hybrid DFT (HSE06) run on (110) TaWSi4 surface (space group #123), film 11.4 angstroms in thickness finished: calculated band gap = 0.0 eV
DFT (r2SCAN) run on (10-10) Mg3Y3Au2Ga surface (space group #189), film 6.6 angstroms in thickness finished: calculated band gap = 0.0 eV
BEEF-vdW run on (110) Ni3Sn2Sb surface (space group #63), film 5.9 angstroms in thickness finished: calculated band gap = 0.0 eV
r2SCANh run on Mg2Zn3O5 (space group C2) finished: calculated band gap = 3.1 eV [lab value: Zn0.6Mg0.4O (alloy, wurtzite, P63mc): optical gap 4.35 eV (film, 298 K, approximate, excitonic absorption edge, barrier layers, optical transmittance)]
HISS run on (11-20) Sc4Ag2ZnGa surface (space group #166), film 4.7 angstroms in thickness finished: calculated band gap = 0.0 eV
PBEsol+DMFT run on (100) orthorhombic nickel diselenide surface, film 7.3 angstroms in thickness finished: calculated band gap = 0.0 eV
DFT (r2SCAN) run on In2AlN2P (space group #5) finished: calculated band gap = 0.0 eV
SOGGA run on barium digermanide (space group #65) finished: calculated band gap = 0.0 eV [lab value: BaGe2 (orthorhombic, Pnma): band gap 1.0 eV]
DD-RSH-CAM run on Hg4N2ICl (space group #194) finished: calculated band gap = 2.6 eV
hybrid DFT (HSE06) run on ZrScCo4Al2 (space group #123) finished: calculated band gap = 0.0 eV
GW (G0W0 from r2SCAN) run on CsRb3Na2As2 (space group #156) finished: calculated band gap = 0.8 eV
hybrid DFT (HSE06) run on MgAl2Se4 (space group #121) finished: calculated band gap = 3.1 eV